First-principles data

amorphous SiO2 with a surface OH density of 4.1 nm⁻², band of the rock of CH3 bonded to C (mixed with the N-C stretch of CH2 bonded to C and N; C-C stretch of CH3 bonded to C; the 2nd highest in wavenumber of 3 such; one mode per cell) at the reacting site before the step O-H* + O-Hf(NEtMe)3* → (O)2Hf(NEtMe)2* + HNEtMe (earlier: Hf(NEtMe)4 binds at O-H and loses NEtMe as HNEtMe), supercell cross-section 1.5 nm² by r²SCAN+rVV10 (remark: one small patch, and a learned potential made the glass) => contribution of the assigned motion to the band 20 %
Si(100)-(2×1), with one H on each dimer atom, band of the skeletal bend at CH bonded to two C and Si (mixed with the skeletal bend at CH bonded to two C; the higher in wavenumber of 2 such; one mode per cell) at the reacting site after the step Si-H* + CoCp2 → Si-C5H5* + CoH(C5H5), 1.2 nm² cell by r²SCAN+rVV10 (remark: the product may have lower forms) => contribution of the assigned motion to the band 49 %